Simulation summary

G₀W₀@r2SCAN gives Co1 Ga1 Mn1 (space group #107) (start: r²SCAN) an excited-electron lifetime at 2 eV from one-shot GW of 9.5 fs, an electron λ$_{inel}$ (2 eV, G₀W₀) of 2.7 nm, a G0W0 quasiparticle lifetime of holes 2 eV below the Fermi level of 10.7 fs, a hole λ$_{inel}$ (2 eV, G₀W₀) of 1.8 nm, an electron λ$_{inel}$ (5 eV, G₀W₀) of 1.4 nm and a G₀W₀ majority-to-minority electron IMFP ratio λ↑/λ↓ at 2 eV of 7.5.
G₀W₀@r2SCAN gives Sc2Ni3 (space group Cmce) an excited-electron lifetime at 2 eV from one-shot GW of 4.4 fs, an electron λ$_{inel}$ (2 eV, G₀W₀) of 1.1 nm, an electron λ$_{inel}$ (5 eV, G₀W₀) of 0.3 nm, a G0W0 quasiparticle lifetime of holes 2 eV below the Fermi level of 4.0 fs and a hole λ$_{inel}$ (2 eV, G₀W₀) of 0.6 nm.
G₀W₀@r2SCAN gives Cu4Au3Al (space group Immm) an excited-electron lifetime at 2 eV from one-shot GW of 14.4 fs, an electron λ$_{inel}$ (2 eV, G₀W₀) of 18.1 nm, an electron λ$_{inel}$ (5 eV, G₀W₀) of 3.4 nm, a G0W0 quasiparticle lifetime of holes 2 eV below the Fermi level of 19.5 fs and a hole λ$_{inel}$ (2 eV, G₀W₀) of 2.6 nm.
G₀W₀@r2SCAN gives As1 S1 Sc2 (space group #166) an excited-electron lifetime at 2 eV from one-shot GW of 2.8 fs, an electron λ$_{inel}$ (2 eV, G₀W₀) of 0.7 nm, an electron λ$_{inel}$ (5 eV, G₀W₀) of 0.6 nm, a G0W0 quasiparticle lifetime of holes 2 eV below the Fermi level of 17.2 fs and a hole λ$_{inel}$ (2 eV, G₀W₀) of 6.6 nm.